amorphous multicomponent oxide with In, Ga and Zn cations in a mole ratio of 4:2:3, In atom (neighbours O at 2.05, 2.06, 2.12, 2.22 and 2.22 Å; nearest metal Zn at 3.11 Å; 2.44 Å from the defect) at an O vacancy with one H 2.8 Å away (charge 0; as H on metal; the missing O was bonded to 2 In and 1 Ga; the metals nearest to the vacant site are Ga at 1.8 Å, Ga at 2.3 Å, In at 2.4 Å, Zn at 2.5 Å and In at 2.9 Å) by HSE06 on r²SCAN geometries (remark: a learned potential made the glass; it may ionize in a larger cell; this form is never the stable one in HSE06) -> net s spin on the atom (in its PAW sphere) -0.001 electrons, net p spin on the atom (in its PAW sphere) 0.000 electrons, net d spin on the atom (in its PAW sphere) 0.001 electrons